Computed values

Within HSE06, M'-lutetium tantalate is found to have a calculated band gap of 5.78 eV.
Within AMSET without the carriers' screening of phonons (r2SCAN's bands fitted to HSE06's, with spin-orbit coupling), orthorhombic AlSiCN [No. 31] (temperature: 600, bands: hse06, carriers: holes, doping: 19) is found to have a mobility of holes at 600 K by AMSET of 38 cm²/(V s), a mobility of holes at 600 K by AMSET along the second-best axis of 24 cm²/(V s), a share of polar phonons in the pure crystal's scattering of holes at 600 K of 85 %, a rate at which polar phonons scatter holes in the pure crystal at 600 K of 56.1 per ps, a mobility with 10¹⁹ holes per cm³ at 600 K by AMSET of 21 cm²/(V s) and a conductivity with 10¹⁹ holes per cm³ at 600 K by AMSET of 34 S/cm.
Within HSE06, tetragonal AgGa5Se8 [No. 111] is found to have a lattice thermal conductivity along a at 300 K by the Boltzmann equation in HSE06 of 4.10 W/(m K), a lattice thermal conductivity along b at 300 K by the Boltzmann equation in HSE06 of 4.10 W/(m K), a lattice thermal conductivity along c at 300 K by the Boltzmann equation in HSE06 of 1.28 W/(m K), a free path beyond which half of the heat is carried at 300 K by the Boltzmann equation in HSE06 of 63.2 nm, a mean lattice thermal conductivity with one isotope of each element at 300 K by the Boltzmann equation in HSE06 of 3.21 W/(m K) and a share of the heat-carrying phonons' scattering that is by four-phonon collisions at 300 K by the Boltzmann equation in HSE06 of 15.4 %.
Within HSE06, tetragonal ZnBeTe2 [No. 122] is found to have a volume of 25.4 Å³/atom.
cubic Ni7Al [No. 225] was studied in r²SCAN, where its volume equals 10.8 Å³/atom.
The (21-31) facet of hexagonal YNi3Si2 [No. 191] was studied in r²SCAN, where its surface energy equals 1.82 J/m2.
OsGa3 [P42/mnm] was studied in r2SCAN+rVV10, where its bulk modulus equals 140 GPa.
Within Meep, on r2SCAN, TbMgIn [P-62m] is found to have a wire-grid extinction ratio at 193 nm of 9.9 dB and a wire-grid transmittance at 193 nm of 27 %.